Calculated properties

ordinary Si–O bond in the vicinity of the interface of amorphous Al2O3 on amorphous SiO2, 0.4 Å into the amorphous Al2O3 from interface 1, total charge 0, reaction: Si-O + H2 → Si-H + H-O by DFT-HSE06 (remark: one path at one site in one model; more than one step, with one saddle converged; not checked against measurements) → saddle-point energy relative to the neutral site and H2 at infinite separation 3.10 eV
β-Si3N4, Pd dopant on a Si site (PdSi), charge -3, spin 1/2, about C1 symmetry, nucleus: Pd with 4 N at 2.01 to 2.26 Å and 1 Si at 2.41 Å, part of the defect and with the most spin by DD-PBE0 on HSE06 geometries → site spin magnetisation (Voronoi-cell integration) 0.663 electrons
AlClI3* dissociating to AlClI2* + I* on Al/Cu-terminated θ-CuAl2(101) by rev-vdW-DF2 → transition-state Al–I bond length for the bond being broken 2.74 Å, imaginary frequency of the transition state (magnitude, rigid slab) 68 cm-1, transition-state net Bader charge of the adsorbate -0.65 e, ΔZPE‡ (forward) -0.01 eV
Al atom inserted into amorphous TiB2, starting positions at the largest voids, after relaxation, mean over sites by PBEsol on r²SCAN geometries (remark: not checked against measurements; a learned potential made the glass; the glass settled further at some sites; an estimate, as the glass settled further at some sites) → solution energy with bulk aluminum as the reference state 0.00 eV
gaseous RuH(iPr-amd)(CO)2, name: dicarbonyl(N,N'-diisopropylacetamidinato)hydridoruthenium by binary-encounter-Bethe (BEB) theory on Hartree-Fock orbitals with an ωB97M-V threshold (remark: not checked against measurements) → total EI cross section (8 eV) 0.145 Å², total EI cross section (10 eV) 0.566 Å², total EI cross section (12 eV) 1.25 Å², total EI cross section (15 eV) 3.76 Å², total EI cross section (20 eV) 10.4 Å², total EI cross section (30 eV) 21.5 Å²
Pd2Al3 (space group P-3m1, No. 164), Ni2Al3-type (D5₁₃), relaxed shear on (0001) along [-12-10] by DFT-r2SCAN (remark: the indices depend on the axes' setting, which may be turned 180° about c from the usual one) → energy increase ΔE relative to the unsheared crystal at 18.4% shear strain 110.7 meV atom⁻¹, energy increase ΔE relative to the unsheared crystal at 18.8% shear strain 115.2 meV atom⁻¹, energy increase ΔE relative to the unsheared crystal at 19.2% shear strain 119.6 meV atom⁻¹, energy increase ΔE relative to the unsheared crystal at 21% shear strain 129.0 meV atom⁻¹
the reaction BH3* → BH2* + H* on Rh(211) precovered with 10.3 B per nm², 1.07 nm² cell by r²SCAN+rVV10//rev-vdW-DF2 (remark: not checked against measurements; the slab's lower magnetic state isn't used) → ΔE_rxn (species adsorbed separately) -0.40 eV
Ru(acac)2(CO)2(ads) → Ru(CH3C(O)CHC(CH2)O)(acac)(CO)2(ads) + H(ads) on O-precovered Ru(10-15) (5.9 O/nm²), 1.69 nm² cell, acac: acetylacetonate by optB88-vdW//rev-vdW-DF2 (remark: the same calculation in rev-vdW-DF2 missed its lab check on clean surfaces' barriers; the layer rearranges into a higher form than its reference, and a lower one may exist; the search may have missed a lower arrangement of the layer; it binds differently on the clean surface) → transition-state energy relative to that on the clean surface, both referenced to the gas phase 1.92 eV
clean iridium (111) surface, ordered monolayer of the phosphonic acid C12H27O3P (R-PO(OH)2 → RPO3* + H2, R = dodecyl), surface density 5.24 molecules per nm², 1 in each cell by optB88-vdW on rev-vdW-DF2 geometries (remark: not checked against measurements; a thicker slab probably binds a little more strongly) → energy change per molecule on reaction of the gas with the uncoated surface (negative if energy is released) -2.25 eV
bulk layered hexagonal (P63/mmc) ZnO by LDA on r²SCAN+rVV10 geometries (remark: not checked against measurements) → excess energy over wurtzite bulk (P63mc) 123.7 meV per cation
wurtzite AlN, Re dopant on an Al site (ReAl), spin-polarized, total moment 0 μB at charge state 0 and 1 μB at charge state -1, not the lowest-energy structure but a metastable one at charge state -1 by DD-r²SCAN → acceptor level (0/-1) above E_v 5.09 eV, acceptor level (0/-1) below E_c 1.56 eV
Ge(111) with one F on each top Ge atom, etch step (*Ge)GeF3 + F(g) → *Ge• + GeF4(g) (F• breaking the last Ge-Ge back bond; once the site has reacted with 2 F2), surface unit cell of 1.25 nm² by rev-vdW-DF2//r²SCAN+rVV10 (remark: r2SCAN+rVV10 missed its lab check on barriers; an adsorbed atom starts beneath the surface; its electronic state is in doubt; no saddle was found; semilocal DFT tends to lower or remove radicals' barriers) → overall barrier including desorption (largest rise from any state to a later one) 0.33 eV
amorphous indium gallium zinc oxide with an atomic ratio of In:Ga:Zn = 1:4:1, O atom (bonded to 1 In, 1 Ga and 1 Zn; 3.39 Å from the defect) at interstitial H (charge -1; as a hydroxyl; nearest metals Ga at 2.4 Å, Ga at 2.4 Å, Ga at 2.5 Å, In at 2.6 Å and Ga at 2.8 Å) by DFT-r2SCAN (remark: not checked against measurements; a learned potential made the glass; metals trap two of the electrons, and in HSE06 such forms are almost never as stable as charge +1; includes a lasting rearrangement of the glass; without the cell's charged background, about 0.2 eV higher per unit of positive charge; with the core hole its sign may differ) → O 1s XPS binding energy shift (initial-state approximation) referenced to the mean of all O sites in the defect-free film -0.46 eV, O 1s binding energy shift in the initial-state approximation, relative to the same atom without the defect 0.03 eV
TaN (space group P-62m, No. 189), gold impurity atoms dissolved, chemical potentials bounded by the elemental phases or spontaneous vacancy formation, competing compounds not considered by PBEsol on r²SCAN geometries (remark: the same calculation in r2SCAN missed its lab check; may not be converged with the cell's size; this route is in doubt) → equilibrium activation energy for diffusion by the Ta vacancy mechanism, relative to its most stable site (Ta-rich limit) 6.78 eV, activation energy for Ta-vacancy-mediated diffusion at equilibrium under N-rich conditions, referenced to the most stable site 4.09 eV
low-cristobalite SiO2(101) (single-silanol coverage: 4.9 nm⁻²), band of the C-C stretch of CH bonded to two C and Ru (mixed with the bend of CH bonded to two C and Ru; the higher in wavenumber of 2 such; 2 modes per cell) at the reacting site before the step O-Ru(C5H5)* + H2O → O-Ru(OH)* + CpH (earlier: RuCp2 binds at O-H and loses Cp as CpH), 1.6 nm² supercell by r²SCAN+rVV10 (remark: not checked against measurements) → per-cell infrared absorption intensity for light polarized normal to the surface 0.6 km/mol
oxygen vacancy (V_O) in the vicinity of the HfO2/Ge(001) interface, 0.4 Å into the amorphous HfO2 from interface 1, the upper (001) face of Ge against HfO2, at a site bonded to 2 Ge + 1 Hf by DFT-r2SCAN (remark: one site in one model; one charge is only metastable; includes a wider rearrangement of the stack; the carrier is trapped on other atoms nearby; the same calculation in HSE06 missed its lab check) → E_t − E_v (+1/0), Ge -0.29 eV